Computed values

V4O7 in P-1 was studied in r2SCAN, where its net spin moment equals 0.55 Bohr magnetons per atom.

Within r2SCAN, Zr2MnFe3 in P63/mmc is found to have a net spin moment of 1.22 Bohr magnetons per atom.

CuGa5O8 in F-43m was studied in r2SCAN+rVV10, where its net spin moment equals 0.00 Bohr magnetons per atom.

Within r2SCAN, AlIn₂Zr₃ in P4/mmm is found to have a net spin moment of 0.00 Bohr magnetons per atom.

Within r2SCAN, Al₃NiHf₂ in P6₃/mmc (remark: the magnetic order is undecided) is found to have a net spin moment of 0.22 Bohr magnetons per atom.

GaMgF₅ in C222₁ was studied in r2SCAN, where its net spin moment equals 0.00 Bohr magnetons per atom.

Al₃₁PdO₄₈ in R3 was studied in r2SCAN (remark: the magnetic order is undecided), where its net spin moment equals 0.01 Bohr magnetons per atom.

rhombohedral BiBa₂SbO₆ was studied in r2SCAN+rVV10, where its net spin moment equals 0.00 Bohr magnetons per atom.

Within r2SCAN, Nd₂Ce₂O₇ in Cmcm (remark: 4f moments left out) is found to have a net spin moment of 0.00 Bohr magnetons per atom.

Within r2SCAN, TlCsO₂ in P6₃/mmc is found to have a net spin moment of 0.00 Bohr magnetons per atom.

Within PBEsol, SnHgAg₂Se₄ in Pmn2₁ is found to have a net spin moment of 0.00 Bohr magnetons per atom.

Within r2SCAN, Cu₂IrSc₃ in P-3m1 is found to have a net spin moment of 0.00 Bohr magnetons per atom.

Within r2SCAN, Ca2Co12P7 in P-6 is found to have a net spin moment of 0.36 Bohr magnetons per atom.

double perovskite Ba2MgWO6 in Fm-3m was studied in r2SCAN, where its net spin moment equals 0.00 Bohr magnetons per atom.

Al₄In₄Cu₈BiTe₁₅ in P1 was studied in HSEsol, where its net spin moment equals 0.01 Bohr magnetons per atom.

Within r2SCAN+U, Nb3VO8 in Cmmm is found to have a net spin moment of 0.00 Bohr magnetons per atom.

Within r2SCAN, OsMoTa₂ in Fm-3m is found to have a net spin moment of 0.00 Bohr magnetons per atom.

Within r2SCANh, Zn₂HgMgSe₄ in I-42m is found to have a net spin moment of 0.00 Bohr magnetons per atom.

Bi₃Te₄ in P-3m1 was studied in optB86b-vdW, where its net spin moment equals 0.00 Bohr magnetons per atom.

Ti₆C₅ in C2/m was studied in LDA, where its net spin moment equals 0.00 Bohr magnetons per atom.

Within HSE06, CuCaF₄ in I4/mcm (remark: the magnetic order is undecided) is found to have a net spin moment of 0.00 Bohr magnetons per atom.

Be₂Si₂AsP₃ in C2 was studied in HSE06, where its net spin moment equals 0.00 Bohr magnetons per atom.

V₃TaC in Pnma was studied in r2SCAN, where its net spin moment equals 0.00 Bohr magnetons per atom.

cesium pentatitanate in C2/m was studied in r2SCAN+U, where its net spin moment equals 0.00 Bohr magnetons per atom.